HSE06@PBE predicts that Ga2AlAs3 in Imm2 (-0.8% uniaxial strain along [010]) has a calculated band gap of 1.4 eV.